Calculated properties

Within r²SCAN+rVV10, Tl₂HfI₄Br₂ [C2/m] is found to have a principal component of the electric field gradient at the thallium site of -4.43 ×10²¹ V/m², an electric field gradient asymmetry η at the thallium nucleus of 0.27, a principal component of the electric field gradient at the hafnium site of -13.9 ×10²¹ V/m², an electric field gradient asymmetry η at the hafnium nucleus of 0.12, an absolute value of the nuclear quadrupole coupling constant of hafnium of 1129 MHz and a highest pure quadrupole resonance frequency of hafnium of 242 MHz.
Ba₃Al₂MoO₈ [P3̄m1] was studied in r²SCAN+U, where its principal component of the electric field gradient at the aluminum site equals -3.31 ×10²¹ V/m², its electric field gradient asymmetry η at the aluminum nucleus equals 0.00, its absolute value of the nuclear quadrupole coupling constant of aluminum equals 11.7 MHz, its highest pure quadrupole resonance frequency of aluminum equals 3.52 MHz, its principal component of the electric field gradient at the molybdenum site equals 15.3 ×10²¹ V/m² and its electric field gradient asymmetry η at the molybdenum nucleus equals 0.08.